Computed values

According to DFT-PBEsol, HfWSeTe3 (space group Pm) has a density of states within about 0.2 eV of the Fermi level of 0.572 states/eV per atom.
According to BLYP, LaFeCN (space group P4/nmm) (external pressure of 15 GPa) has a density of states within about 0.2 eV of the Fermi level of 0.369 states/eV per atom.
According to M11-L, SrCaN₄ (space group C2) has a density of states within about 0.2 eV of the Fermi level of 0.469 states/eV per atom.
According to DFT (LDA), CdAsI (space group P21/m) (on the lattice of CdSbI) has a density of states within about 0.2 eV of the Fermi level of 0.235 states/eV per atom.